Crystal	Case	Functional	Remark	Short lattice constant of the pseudocubic cell [Å]	Second-longest pseudocubic lattice parameter [Å]	max(a_pc, b_pc, c_pc) [Å]
tetragonal (P42/nmc) ZrO2 co-doped with 6.25 at.% Y and 6.25 at.% Ta (cation basis)	stress-free, Zr28Y2Ta2O64 SQS supercell, one configuration	r2SCAN meta-GGA	not checked against measurements	5.101	5.108	5.236